First-principles data

DFT-LDA predicts that NaCl-type ScS (biaxial ε_∥ = +1%, (001) plane) has a density of states within about 0.2 eV of the Fermi energy of 0.558 states/eV per atom and an average Fermi velocity of 6.922 10⁵ m/s.
GGA-PBEsol gives C16 Zr2Fe (+3.38% shear, axes [001] and [110]) a density of states within about 0.2 eV of the Fermi energy of 1.004 states/eV per atom, a strain energy per atom of 1.675 meV atom⁻¹ and a shear component of the stress tensor of 0.872 GPa.